DFT results

Task: estimate the r²SCAN-D4/SMD//B3LYP-D4 with no outer waters result for the reaction [Ge(OH)5]⁻ + C2H2O4 ⇌ [Ge(C2O4)(OH)3(H2O)]⁻ + H2O in aqueous solution (ligand, in any protonation state: oxalate) (remark: not checked against measurements, and ωB97M-V/SMD's mean absolute error on binding constants is 8.1 log units).
Answer: common logarithm of the reaction equilibrium constant at 25 °C 12.5

Q: What does LAK with a full core hole on r²SCAN geometries give for an O atom (of a hydroxyl; neighbours Ga at 1.90 Å (which has 4 O), Zn at 2.04 Å (4 O); H at 0.981 Å; 0.98 Å from the defect) at interstitial H (charge +1; as a hydroxyl; nearest metals Ga at 2.4 Å, Zn at 2.6 Å, In at 2.6 Å, Ga at 3.1 Å and Ga at 3.5 Å) in amorphous In-Ga-Zn oxide (In:Ga:Zn = 1:1:4) (1 eV broadening, energy scale calibrated to ZnO's measured peak) (remark: such values missed their lab check; a learned potential made the glass)?
A: The leading-edge position of the O K-edge XAS at σ_abs = 0.25 Mb is 533.77 eV, the absorption-weighted mean photon energy ⟨E⟩ at the O K edge from 528 to 548 eV is 539.27 eV, the energy position of peak 1 of 3 in the O K-edge X-ray absorption near-edge structure is 536.0 eV, the O K-edge absorption peak energy (2nd of 3 peaks) is 538.4 eV and the energy of the 3rd of 3 absorption maxima at the oxygen K edge is 546.8 eV.

Task: estimate the ωB97M-V//ωB97X-D3(BJ) result for gaseous Al(CF3)2 (name: bis(trifluoromethyl)aluminium) (remark: not checked against measurements).
Answer: IP_vert 9.02 eV, IP_ad (cation rearranges during geometry optimization) 4.98 eV, vertical electron affinity 2.14 eV, electron affinity (adiabatic) 2.69 eV and VDE of the anion 3.09 eV

Task: estimate the r²SCAN+rVV10 result for an adatom of Au on free-standing puckered monolayer SnSe (remark: one charge is never the lowest in HSE06 (negative U); such values missed their lab check).
Answer: (+1/0) charge transition level above the VBM 0.89 eV, (+1/0) charge transition level below the CBM 0.50 eV, position of the +1/0 defect transition level relative to E_vac -3.76 eV, (0/-1) charge transition level above the VBM 0.71 eV, (0/-1) charge transition level below the CBM 0.68 eV and position of the 0/-1 defect transition level relative to E_vac -3.94 eV

Task: estimate the r²SCAN+rVV10 result for an O atom (in C4MoO4; bonded to C and Mo) of reacted Mo(CO)6 (split into C4MoO4 (on Rh) and 2 × CO (on Rh)) on clean (111) surface of rhodium (at a coverage of 1.01/nm²) (remark: other products may be lower).
Answer: O-C bond distance 1.22 Å, O-Mo bond distance 2.30 Å and Δz above the uppermost heavy atom of the adsorbate-free surface 2.6 Å

Task: estimate the PBEsol (partly with r²SCAN force constants) + T-matrix and Boltzmann transport result for Gd on In's site in zinc-blende InP [F-43m] (neutral, 1e20 defects/cm³) (remark: the same calculation in r2SCAN missed its lab check).
Answer: suppression of the phonon thermal conductivity at 300 K 62 % and increase in thermal resistivity at 300 K 32 m K/kW

Q: What does HSE06 on r²SCAN geometries give for an O atom (bonded to 3 Ga; 2.67 Å from the defect) at interstitial H (charge -1; as H on metal; nearest metals Ga at 1.6 Å, Ga at 2.0 Å, Ga at 2.4 Å, In at 3.1 Å and Ga at 3.2 Å) in indium gallium oxide (amorphous, 1 In per 5 Ga) (remark: such values missed their lab check; a learned potential made the glass; usually not the lowest form at this charge)?
A: The C_Q(¹⁷O) is 6.07 MHz.

Task: estimate the PBE0-D3(BJ) result for gaseous CH3C(CH2)NCH2.
Answer: permanent dipole moment 1.20 D, HOMO energy -6.78 eV, calculated ε_LUMO − ε_HOMO 5.87 eV, ZPVE 266.6 kJ/mol and standard molar entropy at 298 K 316 J/(mol K)